First-principles data

compound	symmetry	system	functional	remark	result
tetragonal TiCu2Al	P4/mmm, no. 123	-	r²SCAN+SOC	-	density of states within about 0.2 eV of the Fermi level 0.463 states/eV per atom; largest spin moment on one atom 0.703 μB; largest orbital moment on one atom, in size 0.009 μB
Ag4AlSnSb2	P-4m2	-	PET-MAD-S 1.6 (machine-learned potential)	-	volume 21.4 Å³/atom
hexagonal FePb	P6/mmm, no. 191	-	TM	doubtful: it includes the strain energy of another functional's geometry	energy of formation 0.33 eV/atom
Fe8Au	Immm	spins alternating (001) planes	HSE06 hybrid DFT	-	theoretical band gap 0.00 eV